First-principles data

## Ni₂InSb (Pmn2₁), (100) slab, film 5.7 angstroms in thickness
DFT-PBEsol results
work function Φ: 4.6 eV

## Ti2Sn2MoSe10 (C2), sheet, 2 layers
rev-vdW-DF2 results
remark: doubtful: the cells may differ in a second way, such as a distortion that only some of them made, so their differences needn't come from the stated change
work function Φ: 5.6 eV

## Ba2CuO3 (Immm), (001) surface, 19.4 Å film
DFT-PBE results
work function Φ: 1.3 eV

## CoPtSi₄ (R-3m), (11-20) slab, film 5.9 angstroms in thickness
DFT-PBEsol results
work function Φ: 4.9 eV

## Ir, (111)-oriented slab, ~11 Å thick, outermost Ir replaced by Pd
RPBE results
work function Φ: 4.9 eV

## Au3In (Pmmn), (100) surface, 9.4 Å film
PBEsol+D3(BJ) results
work function Φ: 4.9 eV

## TiGaSb (Fdd2), (100) surface, 5.3 Å film
DFT-PBEsol results
work function Φ: 4.5 eV

## fcc Ni, (111) slab, film 6.0 angstroms in thickness
PW91 results
work function Φ: 5.1 eV
measured: work function 5.4 eV (single crystal, (111) face, photoemission)

## SrFe₂As₂ (I4/mmm), (101) slab, film 7.4 angstroms in thickness
DFT (r2SCAN) results
remark: doubtful
work function Φ: 3.4 eV

## CoFe (Cmmm), (010) slab, film 6.0 angstroms in thickness
PW91 results
work function Φ: 3.9 eV

## dhcp Al (P6₃/mmc), (10-11) slab, film 7.8 angstroms in thickness
DFT (LDA) results
work function Φ: 4.2 eV
measured: Al (Fm-3m): work function 4.3 eV (approximate)

## Zr₂WTiSe₈ (C2/m), nanosheet, 2 ML
DFT (LDA) results
work function Φ: 5.4 eV

## Ni2Ag3 (C2/m), (100) surface, 7.6 Å film
DFT-PBEsol results
work function Φ: 4.6 eV

## Ag₂F (P-3m1), (11-20) slab, film 7.2 angstroms in thickness
PBE+D4 results
work function Φ: 4.4 eV

## TiPtSi₂ (Pmn2₁), (100) slab, film 7.1 angstroms in thickness
DFT-PBE results
work function Φ: 3.8 eV

## marcasite CrSb₂, (010) slab, film 16.9 angstroms in thickness
DFT-PBEsol results
work function Φ: 4.6 eV

## AlCu (R-3m), (10-10) slab, film 6.4 angstroms in thickness
DFT-PBE results
work function Φ: 4.2 eV

## rocksalt LuBi (Fm-3m), (001) slab, film 12.3 angstroms in thickness
WC results
work function Φ: 4.0 eV

## FeBiI (Pmn21), (100) surface, 7.5 Å film
DFT-PBEsol results
work function Φ: 4.2 eV

## MnFe₂CoNi₂ (P2/m), (001) slab, film 6.1 angstroms in thickness
WC results
work function Φ: 4.7 eV

## GaTe, neutral Ga-on-Te antisite in a sheet, supercell size: 36 atoms
DFT-PBE results
remark: doubtful
work function Φ: 4.8 eV

## ramsdellite MnO₂ (Pnma), (100) slab, film 13.6 angstroms in thickness
DFT (LDA) results
remark: not the ground state
work function Φ: 6.8 eV
measured: MnO2 (β, P42/mnm): work function 5.38 eV (pyrolytic, n-type, high vacuum after heat treatment)

## HfZrN2 (P-6m2), (11-20) surface, 9.5 Å film
DFT-PBE results
work function Φ: 3.8 eV

## GeBi2Te4, Sb substituting for Te (3-fold site) in a sheet, 1 in 16
DFT (LDA) results
remark: doubtful
work function Φ: 5.4 eV

## W₄Re (R-3m), (0001) slab, film 13.6 angstroms in thickness
DFT (LDA) results
work function Φ: 4.3 eV

## Hf2Zr2TeS4Se3, sheet
DFT-PBEsol results
work function Φ: 5.1 eV

## HfTi2N3 (P-3m1), (10-10) surface, 5.4 Å film
DFT-PBE results
work function Φ: 4.1 eV

## Ti₂CuAl (Pmmm), (110) slab, film 4.6 angstroms in thickness
DFT-PBEsol results
work function Φ: 4.6 eV

## B2 HfRu, (110) slab, film 13.6 angstroms in thickness
DFT-PBE results
work function Φ: 4.3 eV

## MnZn (Pm-3m), (110) slab, film 10.4 angstroms in thickness
WC results
work function Φ: 4.7 eV

## MoAl₁₂ (Im-3), (001) slab, film 11.3 angstroms in thickness
DFT-PBEsol results
work function Φ: 4.1 eV

## L11 NiCu (R-3m), (11-20) slab, film 4.9 angstroms in thickness
DFT-PBEsol results
work function Φ: 4.7 eV